Calculated properties

Al2InGaO6 (aluminum indium gallium oxide) (No. 146), neutral antisite In on the Al sublattice (site 1 of 2), 40 atoms per supercell, pure elements as reference | LAK (remark: doubtful: it includes the strain energy of another functional's geometry) | E_f: 4.90 eV